| Crystal | Symmetry | Method | Remark | Energy of mixing from Sr2TiSnO6 and Ba2TiSnO6 in the I4/m structure [meV/atom] |
|---|---|---|---|---|
| BaSrTiSnO6 | I-4 | LDA | doubtful: it includes the strain energy of another functional's geometry | 11.04 |